| compound | space group | case | functional | remark | result |
|---|---|---|---|---|---|
| Na2HfSeO6 | R-3, no. 148 | - | HSE | - | calculated direct band gap 4.111 eV |
| Ge3Si3C2 | Pmm2, no. 25 | P = 4.5 GPa | N12 | - | mean density of states in a window of roughly ±0.2 eV centred on E_F 0.067 states/eV per atom |
| RbMg4As3 | P4/mmm, no. 123 | lattice parameters set to RbMg4Sb3 values | r²SCAN | - | calculated bandgap 1.31 eV |
| V7W | I4/mmm, no. 139 | - | r²SCAN | - | mean density of states in a window of roughly ±0.2 eV centred on E_F 1.506 states/eV per atom |
| Cd2OS | P3m1 | - | LDA | - | calculated bandgap 0.00 eV |
| CuSiP2 | I-42d | - | r²SCAN | - | mean density of states in a window of roughly ±0.2 eV centred on E_F 0.542 states/eV per atom |
| YMnPb | P63/mmc, no. 194 | lattice parameters set to ScMnPb values | HISS | doubtful | frequency of the lowest Γ-point optical mode (negative values denote imaginary frequencies) 69.01 cm^-1 |
| In3Al3P2As4 | P3m1 | - | MACE-MPA-0 (machine-learned potential) | - | C44 23.18 GPa; Hill-averaged Poisson ratio 0.321; empirically estimated Vickers hardness 4.184 GPa; isotropic aggregate V_P 4.936 km/s; polycrystalline transverse sound velocity 2.535 km/s; Debye temperature from elastic constants 288.1 K |
| InAu2Sb | Pm, no. 6 | - | GGA-PBEsol | - | mean density of states in a window of roughly ±0.2 eV centred on E_F 0.402 states/eV per atom; average band velocity magnitude at E_F 9.141 10⁵ m/s |
| Cd2SnSiBi4 | I-4, no. 82 | - | GGA-PBEsol | - | formation energy per atom 0.18 eV atom⁻¹ |
| InGaAlN3 | P3m1 | +2% uniaxial strain along [0001], other dimensions held | r2SCANh | - | calculated direct band gap 1.682 eV |
| BaSrHf3S8 | Cm | - | HSE | - | cell parameter a 14.60 angstrom; b 7.618 angstrom; lattice parameter c 6.521 angstrom; density 4.907 g/cm³; average nearest-neighbour interatomic distance 2.593 angstrom; conventional unit cell angle β 108.4 ° |
| Cd6S5Te | P3m1 | - | GGA-PBEsol | - | frequency of the lowest Γ-point optical mode (negative values denote imaginary frequencies) 20.22 cm^-1; orientation-averaged phonon thermal conductivity at 300 K 4.224 W/mK; κ_L perpendicular to c at 300 K 4.920 W/mK; isotopically pure lattice thermal conductivity κ_pure at 300 K, averaged over x, y and z 4.350 W/mK |
| TiPtS3Se | P3m1, no. 156 | - | optPBE-vdW | - | cell volume per atom 20.4 Å³/atom |
| Si4GePd3 | R3 | - | r²SCAN | - | cell volume per atom 15.3 Å³/atom |
| Rh4NiPtAl6 | I4/mmm, no. 139 | - | r²SCAN | - | density 8.665 g/cm³; average nearest-neighbour interatomic distance 2.573 angstrom; cell parameter a 4.217 angstrom; lattice parameter c 17.83 angstrom; average distance from Ni to its 8 nearest neighbors 2.572 angstrom; average distance from Pt to its 8 nearest neighbors 2.572 angstrom |
| MoZr2N | C2/m | - | r²SCAN | - | cell parameter a 5.191 angstrom; b 10.07 angstrom; lattice parameter c 3.342 angstrom; density 7.250 g/cm³; average nearest-neighbour interatomic distance 2.137 angstrom; average distance from Mo to its 2 nearest neighbors 1.990 angstrom |
| Pb3Sn3S2Se4 | P-3m1, no. 164 | under uniaxial strain of +2.25% in the [1-100] direction, other dimensions fixed | rev-vdW-DF2 | - | strain energy 3.693 meV/atom; uniaxial normal stress (compression negative) 1.817 GPa |
| AlB2-type MgB2 | P6/mmm | -1.5% uniaxial strain along [11-20] | PET-OMAD-S (machine-learned potential) | - | frequency of the lowest Γ-point optical mode (negative values denote imaginary frequencies) 325.6 cm^-1 |
| InGa3Al4Sb8 | R3m, no. 160 | - | PET-OMat-S (machine-learned potential) | - | frequency of the lowest Γ-point optical mode (negative values denote imaginary frequencies) 22.77 cm^-1; orientation-averaged phonon thermal conductivity at 300 K 11.18 W/mK; κ_L perpendicular to c at 300 K 12.90 W/mK; phonon thermal conductivity along the c-axis at 300 K 7.754 W/mK; isotopically pure lattice thermal conductivity κ_pure at 300 K, averaged over x, y and z 11.31 W/mK |
| KCdSbCl6 | P312, no. 149 | -3% isotropic strain within the (0001) plane | SevenNet-0+D3(BJ) (machine-learned potential) | without LO-TO splitting | top zone-centre optical mode 251 cm^-1 |
| antiperovskite Sr3SnO | Pm-3m, no. 221 | +1.2% isotropic strain within the (001) plane | MACE-MPA-0 (machine-learned potential) | - | strain energy 2.332 meV/atom; mean in-plane stress σ_∥ (positive = tensile) 1.106 GPa |
| IrO2 | P42/mnm | +2% uniaxial strain along [110] | GGA-PBEsol | - | mean density of states in a window of roughly ±0.2 eV centred on E_F 0.487 states/eV per atom; Drude plasma energy ħω_p averaged over directions 3.839 eV; direction-averaged ρλ 12.23 10⁻¹⁶ Ω m²; strain energy 5.840 meV/atom; uniaxial normal stress (compression negative) 8.668 GPa |
| Zr2RuGe | P21/m, no. 11 | - | r²SCAN | without LO-TO splitting | top zone-centre optical mode 232 cm^-1 |